Calculated properties

* orthorhombic HfO₂ (space group Pca2₁), carbon–carbon defect pair (C_O–C_O), net charge +2, oxygen site of coordination number 4, defect symmetry C1: RPBE at r2SCAN's lattice bond length C-C (at the defect) 1.267 Å
* zinc-blende SiC, carbon–vacancy defect pair (C_Si–V_Si), 3C polytype, charge state -1, point group Cs: RPBE at r2SCAN's lattice bond length C-C (the shortest at the defect) 1.569 Å
* clean Co(0001), C atom (bonded to 2 C and S, and to Co of the surface) of intact adsorbed PhSH, at a coverage of 1.19/nm²: r2SCAN+rVV10 (remark: at best metastable, as a reacted form is lower) bond length C-C 1.44 Å, bond length C-S 1.77 Å, bond length C-Co (to the surface) 2.03 Å, height above the adsorbate-free surface's top heavy atom 2.0 Å